r²SCAN gives Ga5Co2Ti [I4/mmm, no. 139] an average Bader volume per Ti atom of 11.2 Å³, an average Bader volume per Co atom of 12.0 Å³ and an average Bader volume per Ga atom of 14.7 Å³.
HSE predicts that C20H8Cl2N4O4 [P2_1/c, no. 14] has a calculated energy band gap of 3.2 eV.
r2SCAN+rVV10 shifted to the HSE06 gap gives VSbO2F6 [P-1, no. 2] a long-wavelength index of refraction of 1.74, a high-frequency dielectric constant of 3.02, an optical constant n at 589 nm of 1.77, an optical anisotropy Δn in the long-wavelength limit of 0.108, a birefringence value (Δn) at λ = 589 nm of 0.127 and an Abbe value of 29.
r2SCAN shifted to the HSE06 gap predicts that KPaO2S [P4mm] has a long-wavelength index of refraction of 2.10, a high-frequency dielectric constant of 4.42, an optical constant n at 589 nm of 2.19, an optical anisotropy Δn in the long-wavelength limit of 0.255, a birefringence value (Δn) at λ = 589 nm of 0.325 and an Abbe value of 17.
r²SCAN predicts that Au4PtBa7 [Cm, no. 8] has a mean Bader charge on barium atoms of 1.12 e, a mean Bader charge on platinum atoms of -1.74 e and a mean Bader charge on gold atoms of -1.53 e.
r2SCAN+rVV10 gives MnTmCsTe3 [Cmcm, no. 63] a formation energy per atom of -1.3 eV atom⁻¹.
r²SCAN predicts that ZnIrMg4 [I4/mcm, no. 140] has an average Bader volume per Mg atom of 9.3 Å³, an average Bader volume per Ir atom of 46.2 Å³ and an average Bader volume per Zn atom of 31.4 Å³.
HSE predicts that VCa3I8 [R-3m, no. 166] has a calculated lowest direct bandgap of 3.92 eV and a bandgap calculated with spin–orbit coupling (SOC) of 3.89 eV.
r2SCAN shifted to the HSE06 gap predicts that CaZn2As2O8 [P-1, no. 2] has an optical absorption edge at 1 μm⁻¹ (direct transitions only) of 5.29 eV, a calculated excess of the optical onset over the energy gap of 0.35 eV, an optical absorption edge at 10 μm⁻¹ (direct transitions only) of 5.95 eV, an absorption coefficient at 589 nm from direct transitions of 0.00 per μm and an ideal solar cell efficiency η (thickness L = 0.5 μm, direct absorption) of 0.0 %.
r²SCAN gives PtRh2Mg6 [P-3m1, no. 164] a bandgap calculated with spin–orbit coupling (SOC) of 0.00 eV.
r²SCAN gives CdCuSm [P-62m, no. 189] a free-carrier plasma frequency of 4.01 eV, an RMS Fermi velocity of 4.33 ×10⁵ m/s, a product of electrical resistivity ρ and carrier mean free path λ of 14.4 ×10⁻¹⁶ Ω m², a smallest principal plasma frequency of 3.50 eV, a maximum Drude plasma frequency of 4.88 eV and a product of resistivity and electron mean free path along the most favourable axis of 8.96 ×10⁻¹⁶ Ω m².
r2SCAN+rVV10 gives GaAgGe2Se6 [Cc, no. 9] a me* (DOS) of 2.0 m₀, a CB effective density of states at 300 K of 7e+19 cm^-3, an energy offset of the second conduction band from the first of 0.15 eV, a mh of 5.4 m₀, an effective hole mass for density of states calculations of 9.6 m₀ and a VB effective density of states at 300 K of 7.4e+20 cm^-3.
r²SCAN gives Ga2Cu3Ba [C2/m, no. 12] an average Bader volume per Ba atom of 30.2 Å³, an average Bader volume per Cu atom of 16.1 Å³ and an average Bader volume per Ga atom of 20.9 Å³.
r2SCAN+rVV10 predicts that SnAg2Cl4 [I4_1/amd, no. 141] has a number of electrons in occupied 4d states per Ag atom of 9.9, an Ag 4d-band center vs. VBM (occupied states) of -1.99 eV, a number of electrons in occupied 5s states per Sn atom of 2.0, a Sn 5s-band center vs. VBM (occupied states) of -4.85 eV, a number of electrons in occupied 5p states per Sn atom of 1.3 and a number of electrons in occupied 3p states per Cl atom of 5.5.
r2SCAN + SOC gives VBiBaO5 [P-1, no. 2] a valence-band spin splitting of 0.00 meV, a linear-in-k valence-band spin-splitting parameter of 0.00 eV Å, a conduction-band spin splitting of 0.00 meV and a spin-splitting coefficient α for conduction electrons of 0.00 eV Å.
r²SCAN predicts that 193Ir Mössbauer spectroscopy of GaIr2YB [Cmcm, no. 63] has a chemical isomer shift of Ir relative to iridium metal of 0.46 mm/s.